{"compound": "ScPdP", "space_group": "P-62m", "method": "PBEsol+DMFT", "calculated band gap [eV]": 0.00}
{"compound": "Sr4Ti4O11", "space_group": "Pmm2", "method": "SevenNet-0 (machine-learned potential)", "formation energy [eV per atom]": -3.07}
{"compound": "ordered Ba0.5Ca0.5AgZn", "space_group": "P-3m1", "system": "(11-20) surface plane, slab thickness = 9.3 Å", "method": "GAM", "density of states within about 0.2 eV of the Fermi level [states/eV per atom]": 0.589}
{"compound": "AcCdAsO", "space_group": "P4/nmm", "method": "GGA-PBEsol", "volume [Å³ per atom]": 21.3}
{"compound": "Rh7Pt", "space_group": "Fm-3m", "system": "Ag substituting for Pt, 1 in 4", "method": "r²SCAN", "density of states within about 0.4 eV of the Fermi level [states/eV per atom]": 1.367}
{"compound": "Ba3SiO", "space_group": "Imma", "system": "neutral Si vacancy, 30-atom simulation cell, with respect to the elemental phases", "method": "GGA-PBEsol", "remark": "doubtful", "formation energy [eV]": 2.03}
{"compound": "CaCuBi", "space_group": "F-43m", "system": "(110) surface plane, slab thickness = 4.7 Å", "method": "HSE06", "remark": "doubtful: it includes the strain energy of another functional's geometry", "surface energy [J/m²]": 0.69}
{"compound": "Y2Ag2MgGa2", "space_group": "C2/m", "method": "r2SCAN+D3(BJ)-ATM+SOC", "formation energy [eV per atom]": -0.44}
{"compound": "ScNiNO", "space_group": "Pmmm", "system": "neutral interstitial O, 32 atoms/cell", "method": "HSE06", "calculated widest gap near the Fermi level [eV]": 2.238, "calculated gap between filled and empty levels [eV]": 2.238, "net spin moment of the cell [μB]": 0.000, "largest spin moment on one atom [μB]": 1.653}
{"compound": "TiNi2Si2", "space_group": "P4/nmm", "method": "r²SCAN", "lattice constant a [Å]": 3.579, "lattice constant c [Å]": 9.942, "density [g/cm³]": 5.775, "mean distance to the nearest neighbour [Å]": 2.320, "shortest distance between two atoms [Å]": 2.185}
{"compound": "ordered Li5GaSe0.5S3.5", "space_group": "Pm", "system": "well-separated dopants", "method": "PET-MAD-S 1.6+D3(BJ) (machine-learned potential)", "interaction energy of the pair (negative for attraction) [eV]": -0.011}
{"compound": "Sn2O3", "space_group": "R-3", "method": "rev-vdW-DF2", "onset of strong absorption (10 per μm) [eV]": 2.843, "reflectance at 589 nm [%]": 18.29, "refractive index at 589 nm": 2.494, "extinction coefficient at 589 nm": 0.000, "refractive index at 193 nm": 1.849, "extinction coefficient at 193 nm": 1.043}